First-principles data

DFT-r2SCAN predicts that SrRh2Al5 (space group Immm) has an interband ε_2 at 0.5 eV of 61, an interband ε_2 at 0.75 eV of 58, an interband ε_2 at 1 eV of 39, an interband ε_2 at 1.25 eV of 29, an interband ε_2 at 1.5 eV of 18 and an interband ε_2 at 2 eV of 9.7.

DFT-r2SCAN gives RhPtZn3Sn2 (space group P63/mmc) an interband ε_2 at 3 eV of 12 and an interband ε_2 at 5 eV of 7.9.

DFT-r2SCAN predicts that Ca3Pd7Ga4 (space group C2/m) has an interband ε_2 at 3 eV of 9.4 and an interband ε_2 at 5 eV of 4.5.

DFT-r2SCAN gives tetragonal Sr2Au7Sn (space group P-4m2, #115) an interband ε_2 at 0.5 eV of 107, an interband ε_2 at 0.75 eV of 57, an interband ε_2 at 1 eV of 36, an interband ε_2 at 1.25 eV of 24, an interband ε_2 at 1.5 eV of 17 and an interband ε_2 at 2 eV of 12.

DFT-r2SCAN gives orthorhombic Sr3Pt4In4 (space group Immm, #71) an interband ε_2 at 0.5 eV of 65, an interband ε_2 at 0.75 eV of 36, an interband ε_2 at 1 eV of 34, an interband ε_2 at 1.25 eV of 28, an interband ε_2 at 1.5 eV of 23 and an interband ε_2 at 2 eV of 13.

DFT-r2SCAN gives hexagonal HfZr2Zn6 (space group P6/mmm, #191) an interband ε_2 at 0.5 eV of 16, an interband ε_2 at 0.75 eV of 16, an interband ε_2 at 1 eV of 22, an interband ε_2 at 1.25 eV of 21, an interband ε_2 at 1.5 eV of 21 and an interband ε_2 at 2 eV of 14.

DFT-r2SCAN gives orthorhombic nickel monoboride (NiB) (space group Cmcm, #63) an interband ε_2 at 3 eV of 11 and an interband ε_2 at 5 eV of 7.7.

DFT-r2SCAN gives tetragonal VRh4Pt3 (space group I4/mmm, #139) an interband ε_2 at 3 eV of 18 and an interband ε_2 at 5 eV of 4.6.

DFT-r2SCAN predicts that tetragonal MgZr2TiN (space group P4/mmm, #123) has an interband ε_2 at 0.5 eV of 39, an interband ε_2 at 0.75 eV of 45, an interband ε_2 at 1 eV of 30, an interband ε_2 at 1.25 eV of 25, an interband ε_2 at 1.5 eV of 22 and an interband ε_2 at 2 eV of 18.

DFT-r2SCAN predicts that cubic Ca3YAu4 (space group Im-3m, #229) has an interband ε_2 at 0.5 eV of 31, an interband ε_2 at 0.75 eV of 8.8, an interband ε_2 at 1 eV of 4.4, an interband ε_2 at 1.25 eV of 3.6, an interband ε_2 at 1.5 eV of 3.0 and an interband ε_2 at 2 eV of 4.3.

DFT-r2SCAN gives B2 YbTl an interband ε_2 at 3 eV of 9.6 and an interband ε_2 at 5 eV of 3.4.

DFT-r2SCAN predicts that tetragonal Hf4CuAu (space group P4/mmm, #123) has an interband ε_2 at 0.5 eV of 68, an interband ε_2 at 0.75 eV of 48, an interband ε_2 at 1 eV of 36, an interband ε_2 at 1.25 eV of 27, an interband ε_2 at 1.5 eV of 24 and an interband ε_2 at 2 eV of 19.